According to r2SCAN + a Boltzmann size-effect model, B1 Pd2 (space group Pnnm) ((010)-oriented single crystal, current in the (010) plane at 90° to [001], completely diffuse boundary scattering at the surfaces) (remark: not checked against measurements; its bulk resistivity comes from a calculation that missed its lab check) has an electrical resistivity as a 5 nm thin film at 295 K of 31.9 μΩ-cm, an electrical resistivity as a 10 nm thin film at 295 K of 20.6 μΩ-cm and an electrical resistivity as a 20 nm thin film at 295 K of 14.8 μΩ-cm. At the r2SCAN level, P-doped SnO2 (P42/mnm, 6.25% of Sn sites substituted, 1.7×10²¹ cm⁻³) (periodically repeated neutral dopants, lattice constants fixed at the undoped r2SCAN values) (remark: not checked against measurements) shows a shift of the Fermi level relative to the conduction band edge due to spin-orbit coupling (rigid-band undoped host, same electron count) of -0.001 eV. At the RPBE//rev-vdW-DF2 level, an adlayer of Cp on Si-terminated CoSi2(111) (1.49 nm² cell) (remark: not checked against measurements) shows an average formation energy per adsorbate at a coverage of 5.4 nm⁻², relative to gas-phase CH4 and H2 of 7.84 eV. According to PBEsol on HSE06 geometries, interstitial O in hexagonal La2O3 (space group P-3m1) (charge -1, spin 1/2, about C2h symmetry) (remark: this charge is never the stable one) has a spin population summed over all La atoms of 0.01 electrons and a spin population summed over all O atoms of 1.00 electrons. According to HSE06, an N-vacancy defect near the interface of pseudomorphically strained Al0.25Ga0.75N on GaN(0001) (depth 4.2 Å in GaN, interface 1 = Ga-polar (0001) GaN meeting Al0.25Ga0.75N, 4 Ga nearest neighbours) (remark: one site in one model; this method missed its lab check) has a Fermi contact coupling of 69Ga at the atom carrying the most spin, charge state +2 of 73.0 MHz. According to binary-encounter-Bethe (BEB) theory on Hartree-Fock orbitals with an ωB97M-V threshold, gaseous Ni(MeCp)(OH) (name: hydroxo(methylcyclopentadienyl)nickel) (remark: not checked against measurements; its ionization threshold is unsure; Hartree-Fock's electronic state may differ from DFT's) has a total ionisation cross section σ_ion for 70 eV electrons of 16.5 Å², a total ionisation cross section σ_ion for 100 eV electrons of 16.6 Å², a total ionisation cross section σ_ion for 200 eV electrons of 13.9 Å², a total ionisation cross section σ_ion for 500 eV electrons of 8.67 Å² and a total ionisation cross section σ_ion for 1000 eV electrons of 5.41 Å². According to HSE06, a H interstitial defect adjacent to the Si vacancy in alpha-quartz silica (charge 0, spin 1/2, about C1 symmetry, nucleus: O with 2 Si at 1.69 to 1.70 Å, part of the defect, 2.9 Å from the atom with the most spin) has a ¹⁷O principal hyperfine coupling constant (smallest in magnitude) of -0.03 MHz, an oxygen-17 hyperfine interaction tensor eigenvalue with the middle absolute value of 0.92 MHz, a largest-magnitude principal value of the ¹⁷O hyperfine tensor of 1.04 MHz and a core spin-polarisation contribution to A_iso(¹⁷O) of -0.01 MHz. At the HSE06 level, interstitial hydrogen near the interface of SiO2 with Si0.75Ge0.25(001) pseudomorphically strained to Si (1.9 Å from interface 2 in a-SiO2, bonded to 1 O for q = +1 and to 1 Si for q = -1) (remark: one site in one model; shallow levels aren't counted; a lower state of another sort isn't counted; its depth differs with its charge) shows a stable charge state at the VBM of Si0.75Ge0.25 of 1 e and an equilibrium charge state with E_F at the conduction band edge of Si0.75Ge0.25 of -1 e.